DFT results

Compound  Space group  Case  Method  Remark  Result
Co3 Ga2 Y1  P6/mmm  La_Y defect (6-fold site), 1 in 6  PBEsol+DMFT  -  largest lasting moment of a d shell in the paramagnet 0.763 μB; largest instantaneous moment of a d shell 1.579 μB
Nb6Mo5Al  Immm  (001) surface, 13.6 Å film  r²SCAN+SOC  doubtful: it includes the strain energy of another functional's geometry  surface energy 2.81 J/m²
Al1 Ga2 P1 Sb2  Cm  -  WC  -  theoretical widest gap near the Fermi level 0.611 eV; theoretical gap between filled and empty levels 0.611 eV
YScGe2  Pmc21  neutral Sc-on-Y antisite, 32-atom cell  HSE06  -  density of states within about 0.4 eV of the Fermi level 0.379 states/eV per atom
Cs1 H6 K1 Si1  F-43m  V_Cs⁰ defect, 72-atom cell  r2SCAN  doubtful  net spin moment of the cell 0.249 μB; largest spin moment on one atom 0.008 μB
Ca2 Mg1 Rh2(100) slab  P4/mbm  6.9 Å film  TM  -  work function 3.05 eV
Co2 Mn1 Sn1  P4/mmm  Ge_Sn defect, 25% Ge  WC  -  density of states within about 0.4 eV of the Fermi level 0.555 states/eV per atom; spin polarisation near the Fermi level 32.11 %; net spin moment of the cell 20.01 μB; largest spin moment on one atom 3.072 μB
Hf1 N2 Zn1(110) slab  I-42d  6.6 Å film  HSE06  -  electron affinity 2.35 eV
Hf1 In6 Zr5  Immm  Sc_Zr defect (site 3 of 3), 1 in 15  PBEsol  -  substitution energy -0.13 eV
In2 La6 Sb1  -  (10-10) slab, about 8 Å thick (on the ordered crystal's own axes)  r2SCAN  -  density of states within about 0.2 eV of the Fermi level 1.629 states/eV per atom
In2SnBr2I2  C2/m  (110) surface, 12.4 Å film  HSE06  -  surface energy 0.08 J/m²
Rh2O3(II)-type Fe₂O₃(100) slab  -  6.9 Å film  r2SCAN  -  mean distance to the nearest neighbour 1.925 Å; distance between the film's outermost nuclei 5.800 Å; shortest distance between two atoms 1.859 Å
Al1 Ga3 N3 P1  R3m  -  PBEsol  -  elastic constant C33 293.4 GPa; elastic constant C44 69.81 GPa; Poisson's ratio (Hill average) 0.268; Vickers hardness (empirical estimate) 12.35 GPa
Al1 Ni5 Pt6(100) slab  C2/m  6.5 Å film  BEEF-vdW  -  work function 5.38 eV
Cu2 Se3 Si1  Cm  -  HSE06  -  theoretical band gap 0.59 eV
Cu1 Mg4 Pd3  C2/m  -  PBEsol  -  volume 15.5 Å³ per atom
Ga3 Ge2 Ru1 Y3(10-10) slab  P-62m  17.9 Å film  LDA  -  density of states within about 0.2 eV of the Fermi level 0.480 states/eV per atom
perovskite YGaO3  Pnma  (100) surface, 8.3 Å film  HSE06  -  theoretical smallest direct gap 4.220 eV
K3 O9 Pb1 Ta2  P-3m1  Y_K defect (site 1 of 2), 1 in 6  r2SCAN  -  density of states within about 0.4 eV of the Fermi level 0.000 states/eV per atom
As2 La1 U1  P4/mmm  -  r²SCAN+SOC  doubtful: it includes the strain energy of another functional's geometry  energy of mixing from UAs and LaAs in the Fm-3m structure 112.5 meV/atom
Au3 Bi2 Mg8(010) slab  Cmmm  7.3 Å film  HSE12s  doubtful: it includes the strain energy of another functional's geometry  surface energy 0.61 J/m²
Co4 Hf1 V1  F-43m  Sc_Hf defect, 1 in 4  PBEsol  doubtful  net spin moment of the cell 5.013 μB
Sc3Pd2Zn3  P-62m  (10-10) surface, 17.9 Å film  HISS+SOC  -  theoretical band gap 0.00 eV
Ni1 O2 S1 Sr1  Cmcm  -  r2SCAN  doubtful: the cell and its end members may not have kept one structure  energy of mixing from SrNiO3 and SrNiS3 in the P63/mmc structure 108.9 meV/atom
LaSc2O4  I41/amd  Lu substituting for Sc, 1 in 8  HSE06  doubtful: the cells may differ in a second way, such as a distortion that only some of them made, so their differences needn't come from the stated change  density of states within about 0.4 eV of the Fermi level 0.208 states/eV per atom
F1 O3 P1 Sr1  P2₁/c  Oᵢ⁰ defect, 24-atom cell, from the pure elements  MACE-MPA-0 (machine-learned potential)  -  formation energy 2.09 eV
O4 Sr1 W1(010) slab  P2/c  11.6 Å film  r2SCAN  -  ionization energy 7.21 eV
Ni1 P1 V1  P-62m  Se_P defect (3-fold site), 1 in 9  r2SCAN  -  density of states within about 0.4 eV of the Fermi level 0.876 states/eV per atom
Au1 Ba1 Mg2  R3m  -  PET-OMAD-S (machine-learned potential)  -  bulk modulus 29 GPa
MnFe4  P-1  -  PBEsol  -  density of states within about 0.4 eV of the Fermi level 1.105 states/eV per atom; spin polarisation near the Fermi level 38.58 %; largest spin moment on one atom 2.137 μB
Mg1 P1 Pd3(010) slab  P2₁/m  7.8 Å film  optB86b-vdW  doubtful: it includes the strain energy of another functional's geometry  surface energy 1.28 J/m²
Zr2ScIr6Co3  C2/m  -  BEEF-vdW  -  formation energy -0.51 eV per atom